Calculated properties

Crystal	Space group	Method	Result
Ba2UO5	C2/c	r²SCAN	average partial charge on barium by Bader partitioning 1.59 e; average partial charge on uranium by Bader partitioning 2.95 e; average partial charge on oxygen by Bader partitioning -1.23 e
Rb2HgPoS	P21/m	r2SCAN+rVV10	average partial charge on rubidium by Bader partitioning 0.79 e; average partial charge on mercury by Bader partitioning 0.08 e; average partial charge on polonium by Bader partitioning -0.61 e; average partial charge on sulfur by Bader partitioning -1.06 e
manganese titanium nitride MnTi4N5	I4/mmm	r²SCAN	average partial charge on manganese by Bader partitioning 1.43 e; average partial charge on titanium by Bader partitioning 1.87 e; average partial charge on nitrogen by Bader partitioning -1.78 e
rubidium neodymium actinium oxide Rb3NdAc2O6	C2/m	r²SCAN	average partial charge on rubidium by Bader partitioning 0.80 e; average partial charge on neodymium by Bader partitioning 2.11 e; average partial charge on actinium by Bader partitioning 2.17 e; average partial charge on oxygen by Bader partitioning -1.48 e